GGA-PBEsol predicts that Ta3Sn (Pm-3n) has a ρ of 15.08 g/cm3, a ⟨d$_{NN}$⟩ of 2.708 Å, a lattice parameter a of 5.262 Å and a mean bond length between the Sn site and its 12 nearest neighbours of 2.941 Å. Measurements on it find a = 5.28 Å (A15, high state of order).